First-principles data

r²SCAN gives the (11-20) surface of AuAlTe2 (P3m1) (8.8 Å film) (remark: doubtful: it includes the strain energy of another functional's geometry) a surface formation energy of -0.09 J/m².
SevenNet-0 (machine-learned potential) predicts that the (100) surface of La2Sb (I4/mmm) (6.9 Å film) has a surface formation energy of 0.53 J/m².
r2SCAN+rVV10 predicts that the (11-20) surface of WMoN2 (P-6m2) (8.5 Å film) (remark: doubtful: it includes the strain energy of another functional's geometry) has a surface formation energy of 2.32 J/m².
r²SCAN predicts that the (010) surface of alpha-Bi2Pd (C2/m) (8.5 Å film) (remark: doubtful: it includes the strain energy of another functional's geometry) has a surface formation energy of 0.63 J/m².
PBE gives a (10-10)-oriented surface of Ni2Ge3 (P-3m1) (film 10.5 angstroms in thickness) a surface formation energy of 0.96 J/m².
MACE-MPA-0 (machine-learned potential) gives a (001)-oriented surface of palladium diselenide (Pa-3) (film 12.7 angstroms in thickness) a surface formation energy of 0.19 J/m².
PBE predicts that a (100)-oriented surface of LaSi2NbO8 (I-4m2) (film 3.4 angstroms in thickness) (remark: doubtful: it includes the strain energy of another functional's geometry) has a surface formation energy of 0.70 J/m².
EAM (force field) predicts that the (101) surface of L10 AgAu (P4/mmm) (9.6 Å film) has a surface formation energy of 0.95 J/m².
RPBE gives a (11-20)-oriented surface of GaBP2 (P3m1) (film 7.0 angstroms in thickness) (remark: doubtful: it includes the strain energy of another functional's geometry) a surface formation energy of 0.27 J/m².
r2SCAN+SOC predicts that a (001)-oriented surface of CdSb-type zinc monoantimonide (film 12.1 angstroms in thickness) (remark: doubtful: it includes the strain energy of another functional's geometry) has a surface formation energy of 0.36 J/m².
LDA predicts that a (100)-oriented surface of ZrGa3 (I4/mmm) (film 3.9 angstroms in thickness) (remark: doubtful: it includes the strain energy of another functional's geometry) has a surface formation energy of 1.72 J/m².
PBE predicts that a (001)-oriented surface of rocksalt scandium nitride (film 6.8 angstroms in thickness) has a surface formation energy of 1.20 J/m².
r2SCAN+rVV10 predicts that the (11-20) surface of AlBNSb (P3m1) (3.4 Å film) (remark: doubtful: it includes the strain energy of another functional's geometry) has a surface formation energy of 0.38 J/m².
MACE-MPA-0 (machine-learned potential) gives a (11-20)-oriented surface of ScZnAlO4 (R3m) (film 6.4 angstroms in thickness) a surface formation energy of 1.06 J/m².
PBE predicts that a (001)-oriented surface of zirconium diarsenide (Pnma) (film 9.1 angstroms in thickness) has a surface formation energy of 1.17 J/m².
PET-OMat-S (machine-learned potential) gives a (11-20)-oriented surface of PtCdAl4 (R-3m) (film 8.5 angstroms in thickness) a surface formation energy of 0.96 J/m².
PBE gives the (11-20) surface of TiMoN2 (P-6m2) (8.5 Å film) (remark: doubtful: it includes the strain energy of another functional's geometry) a surface formation energy of 2.63 J/m².
LDA predicts that a (001)-oriented surface of γ-CuTi-type ZrAg (film 19.6 angstroms in thickness) (remark: doubtful: it includes the strain energy of another functional's geometry) has a surface formation energy of 2.58 J/m².
EAM (force field) gives a (100)-oriented surface of Al2Cu (C2/m) (film 15.9 angstroms in thickness) a surface formation energy of 1.38 J/m².
PET-OMat-S (machine-learned potential) predicts that a (010)-oriented surface of WSiGe (Pmmn) (film 8.0 angstroms in thickness) has a surface formation energy of 1.65 J/m².
PBE predicts that a (010)-oriented surface of ordered Ta0.5Nb0.5WMo (Amm2) (film 9.0 angstroms in thickness) (remark: doubtful: it includes the strain energy of another functional's geometry) has a surface formation energy of 2.77 J/m².
PET-OMat-S (machine-learned potential) predicts that a (010)-oriented surface of Ge5C3 (Cm) (film 6.7 angstroms in thickness) has a surface formation energy of 0.21 J/m².
MACE-MPA-0 (machine-learned potential) gives a (100)-oriented surface of Y2Si3N4O3 (P-42_1m) (film 11.5 angstroms in thickness) a surface formation energy of 2.23 J/m².
PET-MAD-S 1.6 (machine-learned potential) gives a (001)-oriented surface of fcc indium (film 11.7 angstroms in thickness) a surface formation energy of 0.39 J/m². In the lab, In (I4/mmm) shows a mean surface energy of 0.63 J/m² (generally measured just below melting point).